First-principles data

hydroxylated m-HfO₂(1̄11) with terminal and bridging OH coverages of 2.3 and 2.3 nm⁻², C atom (in C8H18HfO2; bonded to 3 H and C; one of 6 alike) of the adsorbed product of the step O-H* + O-Hf(OtBu)3* → (O)2Hf(OtBu)2* + tBuOH (earlier: Hf(OtBu)4 binds at O-H and loses OtBu as tBuOH), coverage 0.76 per nm² by r²SCAN ΔSCF on r²SCAN+rVV10 geometries (remark: its lab check passed, but had no case like this; the product may have lower forms) → binding energy E_b of the carbon 1s level with respect to the vacuum level of the surface without adsorbates (calibrated to one measured line) 289.65 eV